DFT results

AlN (wurtzite), Li content 8.33% and Ta content 8.33% of cation sites, zero stress, one Al$_{40}$Li$_{4}$Ta$_{4}$N$_{48}$ SQS supercell, coherent switching path through the planar layered-hexagonal structure | r2SCAN+rVV10 (remark: this method missed its lab check; real films switch at far lower fields) | homogeneous-switching coercive field from the path's steepest slope, forward 12.9 MV/cm | E$_{c}$ (intrinsic, max. path slope, backward) 13.6 MV/cm
Mg-substituted wurtzite ZnS (33.3% cation-site substitution), zero stress, one Zn$_{32}$Mg$_{16}$S$_{48}$ SQS supercell, coherent switching path through the planar layered-hexagonal structure | r2SCAN (remark: the same calculation in r2SCAN+rVV10 missed its lab check; real films switch at far lower fields) | homogeneous-switching coercive field from the path's steepest slope, forward 31.5 MV/cm | E$_{c}$ (intrinsic, max. path slope, backward) 31.5 MV/cm
polar o-HfO$_{2}$ co-doped with cation-site Al (3.12%) and anion-site H (1.56%), fully relaxed at zero stress, one Hf$_{31}$AlO$_{63}$H special quasirandom structure, uniform switching path that exchanges the polar and spacer layers | r2SCAN+rVV10 (remark: this method missed its lab check; another path to the same state is lower; real films switch at far lower fields) | homogeneous-switching coercive field from the path's steepest slope, forward 17.0 MV/cm | E$_{c}$ (intrinsic, max. path slope, backward) 14.4 MV/cm
Sr-doped polar orthorhombic Hf$_{0.75}$Zr$_{0.25}$O$_{2}$ (Pca2₁) with Sr on 3.12% of cation sites and charge-compensating vacancies on 1.56% of O sites, unstressed, one Hf$_{23}$Zr$_{8}$SrO$_{63}$ SQS, uniform polarization inversion, SA-type oxygen displacement across the cation planes, Pbcm structure on the path | r2SCAN+rVV10 (remark: this method missed its lab check; real films switch at far lower fields) | homogeneous-switching coercive field from the path's steepest slope, forward 17.4 MV/cm | E$_{c}$ (intrinsic, max. path slope, backward) 17.4 MV/cm
polar orthorhombic (Pca21) ZrO$_{2}$ with Sr on 6.25% of the cation sites and W on 6.25% of the cation sites, fully relaxed at zero stress, one Zr$_{28}$Sr$_{2}$W$_{2}$O$_{64}$ special quasirandom structure, uniform switching path that exchanges the polar and spacer layers | r2SCAN (remark: the same calculation in r2SCAN+rVV10 missed its lab check; real films switch at far lower fields) | homogeneous-switching coercive field from the path's steepest slope, forward 4.5 MV/cm | E$_{c}$ (intrinsic, max. path slope, backward) 6.6 MV/cm
polar o-phase (Pca21) HfO$_{2}$ containing uncompensated O vacancies at a site concentration of 1.56%, (001) film strained 0% biaxially, Hf$_{32}$O$_{63}$ model cell, O migrating across the cation planes during uniform switching via Pbcm | r2SCAN+rVV10 (remark: this method missed its lab check; real films switch at far lower fields) | homogeneous-switching coercive field from the path's steepest slope, forward 17.2 MV/cm | E$_{c}$ (intrinsic, max. path slope, backward) 17.2 MV/cm
polar orthorhombic (Pca21) HfO2 with Ca on 3.12% of the cation sites and Nb on 6.25% of the cation sites, stress-free, one quasi-random Hf29Nb2CaO64 cell, uniform polarization reversal through the tetragonal structure | PBEsol (remark: the same calculation in r2SCAN+rVV10 missed its lab check; real films switch at far lower fields) | homogeneous-switching coercive field from the path's steepest slope, forward 16.3 MV/cm | E$_{c}$ (intrinsic, max. path slope, backward) 16.0 MV/cm
Er-doped polar orthorhombic HfO$_{2}$ (Pca2₁) with Er on 6.25% of cation sites and charge-compensating vacancies on 1.56% of O sites, Hf$_{30}$Er$_{2}$O$_{63}$ SQS (one configuration), (111) film strained biaxially by +2%, collective polarization reversal, anions crossing the cation planes, Pbcm-mediated | LDA (remark: the same calculation in r2SCAN+rVV10 missed its lab check; real films switch at far lower fields) | homogeneous-switching coercive field from the path's steepest slope, forward 21.7 MV/cm | E$_{c}$ (intrinsic, max. path slope, backward) 20.3 MV/cm
In-doped polar orthorhombic HfO$_{2}$ (Pca2₁) with In on 6.25% of cation sites and charge-compensating vacancies on 1.56% of O sites, (111) thin film, in-plane biaxial strain -2%, one Hf$_{30}$In$_{2}$O$_{63}$ quasirandom supercell, homogeneous ferroelectric switching with the path passing through the tetragonal polymorph | r2SCAN+rVV10 (remark: this method missed its lab check; the tetragonal structure is distorted; real films switch at far lower fields) | homogeneous-switching coercive field from the path's steepest slope, forward 13.6 MV/cm | E$_{c}$ (intrinsic, max. path slope, backward) 10.9 MV/cm
polar orthorhombic (Pca21) HfO$_{2}$ with Ca on 6.25% of the cation sites and Nb on 12.5% of the cation sites, fully relaxed at zero stress, one Hf$_{26}$Nb$_{4}$Ca$_{2}$O$_{64}$ special quasirandom structure, uniform switching path that exchanges the polar and spacer layers | r2SCAN+rVV10 (remark: this method missed its lab check; another path to the same state is lower; real films switch at far lower fields) | homogeneous-switching coercive field from the path's steepest slope, forward 11.9 MV/cm | E$_{c}$ (intrinsic, max. path slope, backward) 11.4 MV/cm
Sr-doped polar orthorhombic HfO$_{2}$ (Pca2₁) with Sr on 6.25% of cation sites and charge-compensating vacancies on 3.12% of O sites, Hf$_{30}$Sr$_{2}$O$_{62}$ SQS (one configuration), (001) film strained biaxially by +2%, collective polarization reversal, anions crossing the cation planes, Pbcm-mediated | PBEsol (remark: the same calculation in r2SCAN+rVV10 missed its lab check; real films switch at far lower fields) | homogeneous-switching coercive field from the path's steepest slope, forward 17.5 MV/cm | E$_{c}$ (intrinsic, max. path slope, backward) 17.5 MV/cm
polar orthorhombic (Pca21) HfO2 with Ba on 3.12% of the cation sites and Mo on 3.12% of the cation sites, stress-free, one quasi-random Hf30BaMoO64 cell, uniform polarization reversal with oxygen crossing the cation planes, through Pbcm | r2SCAN (remark: the same calculation in r2SCAN+rVV10 missed its lab check; real films switch at far lower fields) | homogeneous-switching coercive field from the path's steepest slope, forward 18.1 MV/cm | E$_{c}$ (intrinsic, max. path slope, backward) 19.4 MV/cm
Sr-doped polar orthorhombic Hf$_{0.25}$Zr$_{0.75}$O$_{2}$ (Pca2₁) with Sr on 3.12% of cation sites and charge-compensating vacancies on 1.56% of O sites, unstressed, one Zr$_{24}$Hf$_{7}$SrO$_{63}$ SQS, uniform polarization inversion, SA-type oxygen displacement across the cation planes, Pbcm structure on the path | r2SCAN+rVV10 (remark: this method missed its lab check; real films switch at far lower fields) | homogeneous-switching coercive field from the path's steepest slope, forward 15.1 MV/cm | E$_{c}$ (intrinsic, max. path slope, backward) 15.3 MV/cm
GaN (wurtzite), Ca content 8.33% and Nb content 4.17% of cation sites, zero stress, one Ga$_{42}$Ca$_{4}$Nb$_{2}$N$_{48}$ SQS supercell, coherent switching path through the planar layered-hexagonal structure | LDA (remark: the same calculation in r2SCAN+rVV10 missed its lab check; real films switch at far lower fields) | homogeneous-switching coercive field from the path's steepest slope, forward 31.9 MV/cm | E$_{c}$ (intrinsic, max. path slope, backward) 33.0 MV/cm
polar o-phase (Pca21) ZrO$_{2}$ containing uncompensated O vacancies at a site concentration of 3.12%, (111)-oriented film under -2% in-plane biaxial strain, Zr$_{32}$O$_{62}$ cell, homogeneous switching through the tetragonal structure | r2SCAN (remark: the same calculation in r2SCAN+rVV10 missed its lab check; real films switch at far lower fields) | homogeneous-switching coercive field from the path's steepest slope, forward 9.2 MV/cm | E$_{c}$ (intrinsic, max. path slope, backward) 10.4 MV/cm
polar orthorhombic (Pca21) Hf0.5Zr0.5O2 with C on 1.56% of the anion sites and compensating vacancies on 1.56% of the O sites, stress-free, one quasi-random Hf16Zr16CO62 cell, uniform polarization reversal with oxygen crossing the cation planes, through Pbcm | PBEsol (remark: the same calculation in r2SCAN+rVV10 missed its lab check; real films switch at far lower fields) | homogeneous-switching coercive field from the path's steepest slope, forward 17.3 MV/cm | E$_{c}$ (intrinsic, max. path slope, backward) 18.0 MV/cm
AlN (wurtzite), In content 8.33% and Y content 8.33% of cation sites, zero stress, one Al$_{40}$In$_{4}$Y$_{4}$N$_{48}$ SQS supercell, coherent switching path through the planar layered-hexagonal structure | LDA (remark: the same calculation in r2SCAN+rVV10 missed its lab check; real films switch at far lower fields) | homogeneous-switching coercive field from the path's steepest slope, forward 27.8 MV/cm | E$_{c}$ (intrinsic, max. path slope, backward) 27.0 MV/cm
polar orthorhombic (Pca21) ZrO$_{2}$, (101) film, biaxial strain ε = 0%, uniform switching, tetragonal pathway | r2SCAN+rVV10 (remark: this method missed its lab check; real films switch at far lower fields) | homogeneous-switching coercive field from the path's steepest slope, forward 11.3 MV/cm | E$_{c}$ (intrinsic, max. path slope, backward) 11.2 MV/cm
polar o-phase (Pca21) Hf$_{0.5}$Zr$_{0.5}$O$_{2}$ containing uncompensated O vacancies at a site concentration of 3.12%, Hf$_{16}$Zr$_{16}$O$_{62}$ SQS (one configuration), (111) film strained biaxially by +2%, collective polarization reversal, anions crossing the cation planes, Pbcm-mediated | r2SCAN+rVV10 (remark: this method missed its lab check; real films switch at far lower fields) | homogeneous-switching coercive field from the path's steepest slope, forward 15.3 MV/cm | E$_{c}$ (intrinsic, max. path slope, backward) 15.5 MV/cm
polar orthorhombic (Pca21) Hf$_{0.5}$Zr$_{0.5}$O$_{2}$, uniform switching with polar-spacer interchange, (011) film, ε$_{biax}$ = +2%, one quasirandom Hf$_{16}$Zr$_{16}$O$_{64}$ cell | r2SCAN (remark: the same calculation in r2SCAN+rVV10 missed its lab check; real films switch at far lower fields) | homogeneous-switching coercive field from the path's steepest slope, forward 12.3 MV/cm | E$_{c}$ (intrinsic, max. path slope, backward) 12.7 MV/cm
polar orthorhombic (Pca21) ZrO$_{2}$ with Ge on 3.12% of the cation sites and Sn on 3.12% of the cation sites, fully relaxed at zero stress, one Zr$_{30}$GeSnO$_{64}$ special quasirandom structure, uniform switching path that exchanges the polar and spacer layers | LDA (remark: the same calculation in r2SCAN+rVV10 missed its lab check; real films switch at far lower fields) | homogeneous-switching coercive field from the path's steepest slope, forward 8.3 MV/cm | E$_{c}$ (intrinsic, max. path slope, backward) 8.2 MV/cm
polar orthorhombic (Pca21) HfO2 with Ca on 3.12% of the cation sites, compensating vacancies on 1.56% of the O sites and uncompensated vacancies on 3.12% of the O sites, stress-free, one quasi-random Hf31CaO61 cell, uniform polarization reversal with oxygen crossing the cation planes, through Pbcm | PBEsol (remark: the same calculation in r2SCAN+rVV10 missed its lab check; real films switch at far lower fields) | homogeneous-switching coercive field from the path's steepest slope, forward 18.5 MV/cm | E$_{c}$ (intrinsic, max. path slope, backward) 17.5 MV/cm
wurtzite ZnO with Be on 25% of the cation sites, (0001) film at 0% biaxial strain, one quasi-random Zn36Be12O48 cell, uniform polarization reversal through the layered hexagonal structure | PBEsol (remark: the same calculation in r2SCAN+rVV10 missed its lab check; real films switch at far lower fields) | homogeneous-switching coercive field from the path's steepest slope, forward 29.5 MV/cm | E$_{c}$ (intrinsic, max. path slope, backward) 31.1 MV/cm
Zn-doped polar orthorhombic ZrO$_{2}$ (Pca2₁) with Zn on 3.12% of cation sites and charge-compensating vacancies on 1.56% of O sites, uniform switching with polar-spacer interchange, (111) film, ε$_{biax}$ = 0%, one quasirandom Zr$_{31}$ZnO$_{63}$ cell | LDA (remark: the same calculation in r2SCAN+rVV10 missed its lab check; real films switch at far lower fields) | homogeneous-switching coercive field from the path's steepest slope, forward 8.4 MV/cm | E$_{c}$ (intrinsic, max. path slope, backward) 6.6 MV/cm
polar Pca2₁ HfO$_{2}$ with anion-site N at 3.12% and charge-compensating O vacancies at 1.56% of the O sites, (001) film strained 0% biaxially, Hf$_{32}$O$_{61}$N$_{2}$ model cell, O migrating across the cation planes during uniform switching via Pbcm | r2SCAN+rVV10 (remark: this method missed its lab check; real films switch at far lower fields) | homogeneous-switching coercive field from the path's steepest slope, forward 19.9 MV/cm | E$_{c}$ (intrinsic, max. path slope, backward) 19.0 MV/cm
GaN (wurtzite), Zn content 16.7% and Si content 16.7% of cation sites, uniform switching path through layered-hexagonal, (0001) film, ε$_{biax}$ = +2%, one quasirandom Ga$_{32}$Zn$_{8}$Si$_{8}$N$_{48}$ cell | PBEsol (remark: the same calculation in r2SCAN+rVV10 missed its lab check; real films switch at far lower fields) | homogeneous-switching coercive field from the path's steepest slope, forward 37.7 MV/cm | E$_{c}$ (intrinsic, max. path slope, backward) 37.6 MV/cm
Si-substituted wurtzite AlN (cation-site fraction 6.25%) with compensating cation vacancies (cation-site fraction 2.08%), uniform switching path through layered-hexagonal, (0001) film, ε$_{biax}$ = -3%, one quasirandom Al$_{44}$Si$_{3}$N$_{48}$ cell | r2SCAN (remark: the same calculation in r2SCAN+rVV10 missed its lab check; real films switch at far lower fields) | homogeneous-switching coercive field from the path's steepest slope, forward 49.9 MV/cm | E$_{c}$ (intrinsic, max. path slope, backward) 50.1 MV/cm
wurtzite Zn0.67Mg0.33O with Al on 8.33% of the cation sites and compensating vacancies on 4.17% of the cation sites, stress-free, one quasi-random Zn26Mg16Al4O48 cell, uniform polarization reversal through the layered hexagonal structure | PBEsol (remark: the same calculation in r2SCAN+rVV10 missed its lab check; real films switch at far lower fields) | homogeneous-switching coercive field from the path's steepest slope, forward 6.9 MV/cm | E$_{c}$ (intrinsic, max. path slope, backward) 7.4 MV/cm
AlN (wurtzite), Ca content 16.7% and Si content 16.7% of cation sites, uniform switching path through layered-hexagonal, (0001) film, ε$_{biax}$ = -1%, one quasirandom Al$_{32}$Ca$_{8}$Si$_{8}$N$_{48}$ cell | LDA (remark: the same calculation in r2SCAN+rVV10 missed its lab check; real films switch at far lower fields) | homogeneous-switching coercive field from the path's steepest slope, forward 46.7 MV/cm | E$_{c}$ (intrinsic, max. path slope, backward) 49.5 MV/cm
La-doped polar orthorhombic Hf$_{0.75}$Zr$_{0.25}$O$_{2}$ (Pca2₁) with La on 6.25% of cation sites and charge-compensating vacancies on 1.56% of O sites, zero external stress, single Hf$_{23}$Zr$_{7}$La$_{2}$O$_{63}$ SQS cell, concerted ferroelectric switching via tetragonal geometry | r2SCAN (remark: the same calculation in r2SCAN+rVV10 missed its lab check; the tetragonal structure is distorted; real films switch at far lower fields) | homogeneous-switching coercive field from the path's steepest slope, forward 17.6 MV/cm | E$_{c}$ (intrinsic, max. path slope, backward) 8.2 MV/cm
polar orthorhombic (Pca21) Hf$_{0.5}$Zr$_{0.5}$O$_{2}$ with Zn on 3.12% of the cation sites and W on 3.12% of the cation sites, zero external stress, single Hf$_{15}$Zr$_{15}$ZnWO$_{64}$ SQS cell, concerted ferroelectric switching via tetragonal geometry | LDA (remark: the same calculation in r2SCAN+rVV10 missed its lab check; the tetragonal structure is no minimum here, so the path may pass by others; real films switch at far lower fields) | homogeneous-switching coercive field from the path's steepest slope, forward 12.8 MV/cm | E$_{c}$ (intrinsic, max. path slope, backward) 12.6 MV/cm
polar orthorhombic (Pca21) Hf0.5Zr0.5O2 with Ca on 6.25% of the cation sites and compensating vacancies on 3.12% of the O sites, (001) film at 0% biaxial strain, one quasi-random Hf15Zr15Ca2O62 cell, uniform polarization reversal with the polar and spacer layers swapping roles | PBEsol (remark: the same calculation in r2SCAN+rVV10 missed its lab check; real films switch at far lower fields) | homogeneous-switching coercive field from the path's steepest slope, forward 8.3 MV/cm | E$_{c}$ (intrinsic, max. path slope, backward) 3.8 MV/cm